Calculated properties

1. rhenium segregated at the Mo(110)∥TiN(001) coincidence interface, energetically preferred site, 0.84 nm² of interface per solute atom, 12:10 surface cells matched at 26.2°, mismatch strain of -1.9% and -4.1% taken up by TiN: DFT (r2SCAN) (remark: an idealized interface, with no sites tried inside the TiN) shortest Re-Mo distance from the solute 2.57 angstrom, Bader charge of solute Re -0.80 e, Re solute Voronoi volume 15.7 Å3